r2SCAN on r2SCAN+rVV10 geometries predicts that a C atom (in C9H23HfN3; bonded to 3 H and C; one of 3 alike) of the adsorbed product of the step O-Hf(NEtMe)3* + H → O-Hf(NEtMe)2(NMeCHMe)* + H2 (earlier: Hf(NEtMe)4 binds at O-H and loses NEtMe as HNEtMe) on α-cristobalite SiO2 (101) with silanol number α_OH = 4.9 nm⁻² (single silanols) (0.61 nm⁻² coverage) (remark: the product may have lower forms) has a net Bader charge of the carbon atom in the ground state of -0.02 e, a Bader atomic charge q(C) in the core-hole final state, hole charge counted of -1.10 e, an adsorbate's uptake of Bader electrons in response to core ionisation (overstates the charge transfer) of 0.08 and a spread of the C 1s initial-state shifts across like atoms (highest minus lowest) of 0.29 eV. r²SCAN predicts that a Zn atom (bonded to 4 O; 3.94 Å from the defect) at interstitial H (charge -1; as H on metal; nearest metals Zn at 1.6 Å, In at 1.8 Å, Ga at 2.5 Å, Zn at 3.0 Å and In at 3.2 Å) in melt-quenched amorphous InGaZnO4 (quench rate 270 K/ps) (remark: not checked against measurements; a learned potential made the glass; usually not the lowest form at this charge; without the cell's charged background, about 0.2 eV higher per unit of positive charge; with the core hole its sign may differ) has an initial-state contribution to the Zn 1s binding energy shift from the average over Zn atoms in the defect-free film of -0.55 eV and a Zn 1s binding energy shift in the initial-state approximation, relative to the same atom without the defect of -0.07 eV. PBEsol + Boltzmann transport gives Al-terminated L12 Al3Sc(110) with a flat, clean surface (1×1 lateral periodicity) (remark: the same calculation in r2SCAN missed its lab check on pure metals) a diffuse scattering fraction 1 - p (0 for specular scattering) of 0.140, a resistivity increase due to surface scattering times film thickness, per surface, for thick films, averaged over the direction of current flow of 3.44 μΩ cm nm, a (ρ − ρ_bulk)·d per surface of a thick film, current parallel to [001] of 4.03 μΩ cm nm, a (ρ − ρ_bulk)·d per surface of a thick film, current parallel to [1-10] of 2.86 μΩ cm nm, a surface diffuseness 1 − p of the unrelaxed structure (0 = fully specular) of 0.166 and a Δρ·d per surface, thick-film limit, p = 0 of 24.67 μΩ cm nm. r2SCAN+rVV10//rev-vdW-DF2 gives the reaction CHCC* → CH* + C2* on Cu(111) (remark: the same calculation in rev-vdW-DF2 missed its lab check) an activation barrier relative to the adsorbed reactant of 1.73 eV. a collision-limit estimate on r2SCAN-D4//PBE0-D3(BJ) predicts that the gas-phase reaction GaMeCl2 → GaMeCl + Cl (remark: not checked against measurements) has a log₁₀ of the upper-bound high-pressure-limit rate coefficient in s⁻¹ at 200 °C of -29.7, a log₁₀ of the upper-bound high-pressure-limit rate coefficient in s⁻¹ at 300 °C of -21.6 and a log₁₀ of the upper-bound high-pressure-limit rate coefficient in s⁻¹ at 400 °C of -15.9. r2SCAN+rVV10 predicts that a C atom (in C8H10ORu; bonded to H, 2 C and Ru; one of 5 alike) of reacted RuCpEt(CO)2 (split into C8H10ORu (on Ru) and CO (on Ru)) on bare Ru(0001) (coverage 0.99 per nm²) (remark: other products may be lower) has a bonded C–H distance of 1.08 Å, a smallest bonded C–C distance of 1.42 Å, a length of the longest carbon–carbon bond of 1.43 Å, a bonded C–Ru distance of 2.25 Å and a height above the topmost non-hydrogen atom of the adsorbate-free surface of 4.3 Å. rev-vdW-DF2 predicts that pseudomorphic Os on Rh(100) (remark: the same calculation in r2SCAN+rVV10 missed its lab check on wetting) has an energy change per atom on transferring metal from its unstrained bulk to monolayer 1 (negative when it wets) of 0.75 eV, a layer 2 addition energy per atom, relative to the equilibrium bulk metal of 0.03 eV, a layer 3 addition energy per atom, relative to the equilibrium bulk metal of 0.19 eV, a Δγ for the first monolayer, bulk-metal reference of 1.65 J/m2, an adsorption energy per atom of the first monolayer, free-atom reference (positive = exothermic) of 7.96 eV and an energy per film atom to move the first monolayer from on top of the substrate to just below its top layer of -0.78 eV. r2SCAN+rVV10 predicts that the antipolar Pbca phase of HfO2 with uncompensated oxygen vacancies at 1.56% of the oxygen sites (coherent with the polar phase's (001) plane at -2% biaxial strain, in its own energetically preferred orientation, Hf32O63 simulation cell) has an ECN(Hf) of 6.7, an average bond length of Hf of 2.133 Å, an ECN(O) of 3.4 and an average bond length of O of 2.131 Å. HSE06-D3(BJ)//r2SCAN+rVV10 gives the etch step (*Si)SiI3 + H2O(g) → *SiH + SiI3(OH)(g) (H2O breaking the last Si-Si back bond) on Si(111) with a monolayer of H (one on each outermost Si atom) (1.15 nm² surface cell) (remark: its k-points omit Γ, so the gap may be too wide) a position of the slab's lowest empty electronic level after the step and loss of any gaseous product (vacuum level set to zero) of -3.42 eV. r²SCAN gives an aluminum substitutional on silicon in β-silicon nitride (P63/m) (charge state -1) an Al off-site displacement Δr of 0.03 Å. r²SCAN predicts that titanium diboride (P6/mmm) has an average Bader charge of Ti of 1.51 e and an average Bader charge of B of -0.75 e. HSE06-D3(BJ)//r2SCAN+rVV10 with a CCSD(T) cluster correction gives the reaction Si2H6(g) → SiH3* + SiH3* (dissociative adsorption) at the two atoms of one dimer (bare Si and bare Si) on H-precovered Si(001)-(2×1), reaction site excepted, with one C atom in the subsurface directly under the site (2.36 nm² surface cell) (remark: r2SCAN+rVV10 missed its lab check on barriers; a lower path may exist) an E_a from the adsorbed state of 0.73 eV, an E_TS − E(separated reactants) of 0.20 eV, a ΔE‡_rev of 3.00 eV and an overall reaction barrier, maximum energy rise from any state to a subsequent state of 0.73 eV. LAK + Boltzmann transport gives CsCl-type RuSi(110) with a flat, clean surface (primitive surface cell) (remark: the same calculation in r2SCAN missed its lab check on pure metals) a diffuse scattering fraction 1 - p (0 for specular scattering) of 0.288, a resistivity increase due to surface scattering times film thickness, per surface, for thick films, averaged over the direction of current flow of 9.29 μΩ cm nm, a (ρ − ρ_bulk)·d per surface of a thick film, current parallel to [001] of 4.25 μΩ cm nm, a (ρ − ρ_bulk)·d per surface of a thick film, current parallel to [1-10] of 14.38 μΩ cm nm, a surface diffuseness 1 − p of the unrelaxed structure (0 = fully specular) of 0.357 and a Δρ·d per surface, thick-film limit, p = 0 of 32.32 μΩ cm nm. HSE06 ΔSCF gives an N atom (bonded to 1 Al at 1.91 Å and 3 Ga at 1.95 to 1.96 Å; 3.9 Å from the defect's centre; 3.5 Å into the Al0.25Ga0.75N from the interface at the Ga face (0001) of GaN) at interstitial H (charge -1; 2.3 Å into the Al0.25Ga0.75N from the interface at the Ga face (0001) of GaN) in a stack of pseudomorphic Al0.25Ga0.75N on GaN(0001) (remark: atoms' shifts narrowly missed their lab check; one small model of the interface; the alloy is an ordered stand-in; includes this model's interface dipole) a shift in the nitrogen 1s core-electron binding energy from its mean inside the pristine GaN of -0.37 eV. HSE gives N on O's site with added H near the interface of amorphous Al2O3 on bixbyite In2O3(001) (7.2 Å into the bixbyite In2O3 from interface 1) (remark: one site in one model; the passivant doesn't stay bonded at the defect) an integrated spin density in charge state +1 of 1 Bohr magnetons and a largest Hirshfeld-projected spin on any one atom, an N atom, charge state +1 of 0.75 Bohr magnetons. scalar-relativistic PBE0 gives the Si + Cs system (two neutral atoms in free space) (lowest state found, referenced to the free atoms) (remark: not checked against measurements) an interaction potential at an internuclear distance of 1.2 Å of 75.14 eV, an interaction potential at an internuclear distance of 1.3 Å of 52.63 eV, an interaction potential at an internuclear distance of 1.4 Å of 36.49 eV, an interaction potential at an internuclear distance of 1.5 Å of 25.07 eV, an interaction potential at an internuclear distance of 1.6 Å of 17.11 eV and an interaction potential at an internuclear distance of 1.8 Å of 7.789 eV.